Computed values

Crystal	Space group	System	Method	Result
Nb2VAu2	I4/mmm	neutral Nb antisite on the Au site (Nb_{Au}), 25-atom host supercell	optPBE-vdW	density of states within about 0.4 eV of the Fermi level 0.836 states/eV per atom
Mg3YCu8	Cm	Mn substituting for Cu (site 1 of 4), 1 in 24	PBEsol	density of states within about 0.4 eV of the Fermi level 0.490 states/eV per atom; spin polarisation near the Fermi level -5.95 %; net spin moment of the cell 3.273 μB; largest spin moment on one atom 3.090 μB